First-principles data

Compound, Space group, System, Theory, Remark, Result
monoclinic hafnium(IV) oxide, -, "hafnium vacancy next to a substitutional tungsten impurity at the hafnium site, net spin 1 μB at charge -1 and 0 μB at charge -2", hybrid DFT (HSE06), "one charge is never the lowest (negative U); such barriers missed their lab check, and real ones can be far lower", "ΔEb for electron capture, q = -1 (classical, from potential energy curves along the configuration coordinate) 1.33 eV"
amorphous gallium zinc oxide with an atomic Ga:Zn ratio of 1:5, -, "O atom (bonded to 1 Ga and 2 Zn; 2.88 Å from the defect) at an O vacancy holding two H (charge +2; as one H on metal and a hydroxyl; the missing O was bonded to 1 Ga and 3 Zn; nearest metals Ga at 1.7 Å, Zn at 2.1 Å, Zn at 2.1 Å, Zn at 2.3 Å and Zn at 3.4 Å)", DFT (r2SCAN), "not checked against measurements; a learned potential made the glass; without the cell's charged background, about 0.2 eV higher per unit of positive charge; with the core hole its sign may differ", "O 1s binding energy shift without final-state effects, relative to the O average in the defect-free film -0.41 eV; initial-state O 1s core-level binding energy shift relative to the same atom in the defect-free structure 0.08 eV"
monoclinic zirconium(IV) oxide, P21/c, "oxygen vacancy next to a substitutional gallium impurity at the zirconium site, charge -2, spin 1/2, on the O site with 3 Zr at a mean 2.09 Å, about C1 symmetry", DD-PBE0 on HSE06 geometries, -, spin population summed over all Ga atoms 0.06 electrons; spin population summed over all O atoms 0.29 electrons; spin population summed over all Zr atoms 0.65 electrons
beryllium, P63/mmc, "in tension along [0001], other stresses relaxed", RPBE, the same calculation in r2SCAN missed its lab check, tensile σ_ideal (first true-stress peak) 21.1 GPa
O vacancy near the interface of amorphous SiO2 on one-layer MoS2, -, "7.3 Å into the amorphous SiO2 from interface 2, at a site bonded to 2 Si", TASK, one site in one model; not converged with the cell's size; the same calculation in HSE06 missed its lab check, energy separation from the monolayer MoS2 VBM up to the (+2/0) transition level 0.07 eV
"Ir(111)-(2×2)-O (fcc hollow, 1/4 ML)", -, "band of the symmetric Pt-C stretch of CH3 bonded to Pt (one mode per cell) at the reacting site after the step Pt(MeCp)Me3 → C9H15Pt* + H* (Pt(MeCp)Me3 dissociates at a C-H bond of the ring's methyl), 1.0 nm² cell", rev-vdW-DF2, the product may have lower forms, average bond length for the stretching mode 2.061 Å
reaction Al(N(CH3)2)3* → Al(N(CH3)2)2* + N(CH3)2* on Al/Cu-terminated η2-CuAl(001) (axes b < c < a), -, -, harmonic transition-state theory on RPBE//rev-vdW-DF2, -, "log10 k_fwd (s⁻¹) at 200 °C 5.5; log10 k_fwd (s⁻¹) at 300 °C 6.9; log10 k_fwd (s⁻¹) at 400 °C 7.9; log10(k_rev/s⁻¹) at 300 °C, per site at unit coverages 6.8; base-10 logarithm of the reactive sticking coefficient at 300 °C -1.0"
θ-Al2O3, C2/m, "Zn migration by the interstitial mechanism, path: the lowest for long-range travel along one line, charge +2", DFT (r2SCAN), not checked against measurements, "migration barrier 0.90 eV; volume of migration, defined as +∂Em/∂p -1.0 Å³; dE_m/dε for in-plane biaxial strain, (001) plane (ε > 0 in tension) -169 meV/%; dE_m/dε (uniaxial stress ∥ [100], tensile ε > 0) -29 meV/%"
vacant O site with 2 additional H near the a-HfO2/a-SiO2 interface (model #2), -, 1.0 Å into the amorphous HfO2 from interface 1, HISS, one site in one model; the passivant doesn't stay bonded at the defect; a nearby site is lower; a lower state of another sort isn't counted; the same calculation in HSE06 missed its lab check, "trap energy ET − EV for the +4/+2 transition, with respect to the a-HfO2 valence band 3.28 eV"
H2* → 2 H* on Si-terminated TaSi2(10-12) with 9.2 Cl atoms per nm² preadsorbed, -, 1.53 nm² cell, harmonic transition-state theory on rev-vdW-DF2, "this method missed its lab check on clean surfaces' barriers; the surface itself rearranges; the layer rearranges into a lower form than its reference; the layer has a lower arrangement that the search missed; counts from the reactant's rearranged layer; the top may be too high, as its layer is in a higher form than the reactant's; may include a further rebuilding of the surface; the layer is metastable; getting through the layer probably has a higher barrier", log10 k_fwd (s⁻¹) at 200 °C 4.8; log10 k_fwd (s⁻¹) at 300 °C 5.6; log10 k_fwd (s⁻¹) at 400 °C 6.1
diamond cubic Si, Fd-3m, "C on Si's site next to C on Si's site, net spin 0 μB at charge 0 and 1 μB at charge -1", DFT (r2SCAN), the spin is unsure; may be a broken-symmetry spin state; the pair isn't bound at some charges; this method missed its lab check, acceptor ionization energy (-/0) 0.33 eV; (-/0) charge transition level below the CBM 0.44 eV
zinc-blende GaP, F-43m, "Cd on Ga's site next to Mg on Ga's site, charge -1, spin 1/2, about Cs symmetry, nucleus: Mg with 4 P at 2.45 to 2.49 Å, part of the defect, 2.49 Å from the atom with the most spin", r²SCAN on HSE06 geometries, -, ²⁵Mg quadrupolar coupling constant CQ 5.02 MHz; atomic spin population (Voronoi partitioning) 0.025 electrons